vdW-DF predicts that a Cd$_{\mathrm{Zn}}$ center (next to 6 Ag and 4 Zn) in Zn$_5$Ag$_7$Sr [C2, #5] (1 out of 10) (remark: doubtful: it includes the strain energy of another functional's geometry) has an energy of substitution of 0.1 eV.